FrCsBaSrF6 [F-43m] by hybrid DFT (HSE06) (remark: doubtful: it includes the strain energy of another functional's geometry) -> ΔH_mix relative to Fr2BaSrF6 (Fm-3m) and Cs2BaSrF6 (Fm-3m) 0.085 meV per atom